Calculated properties

* TiBiAlRuO6 (R3): MACE-MPA-0 (machine-learned potential) C44 42.75 GPa, frequency of the highest optical mode at Γ in the computed cell 588.2 cm-1, E<sub>mix</sub> (ref. TiBiRu<sub>2</sub>O<sub>6</sub> and TiBiAl<sub>2</sub>O<sub>6</sub>, both R3) -6.185 meV/atom
* Sn<sub>8</sub>Sb<sub>4</sub>Br<sub>3</sub>Cl (R-3m, rhombohedral): MACE-MPA-0 (machine-learned potential) C44 10.88 GPa, frequency of the highest optical mode at Γ in the computed cell 106.5 cm-1, E<sub>mix</sub> (ref. Sn<sub>2</sub>SbCl and Sn<sub>2</sub>SbBr, both R-3m) 0.932 meV/atom